Computed values

## tetragonal TaAl in I4$_1$/amd, Ge-for-Al substitution ($\mathrm{Ge_{Al}}$), 1 in 18
r²SCAN results
density of states within about 0.4 eV of the Fermi level: 0.532 states/eV per atom

## orthorhombic GaB$_4$P$_4$Sb in Imm2
r²SCAN results
density of states within about 0.4 eV of the Fermi level: 0.030 states/eV per atom